DFT results

DFT-r2SCAN run on Fe4Co5Ni (P4/mmm) finished: volume = 11.3 Å³ per atom
MACE-MPA-0 (machine-learned potential) run on Ba2ScNbO6 (Amm2) finished: volume = 14.7 Å³ per atom
DFT-PBE run on ordered W0.5Mo0.5N (P3m1), biaxially strained by -1.6% in the (0001) plane finished: volume = 9.9 Å³ per atom
DFT-r2SCAN run on WRuIrCo (Pmmm) finished: volume = 13.4 Å³ per atom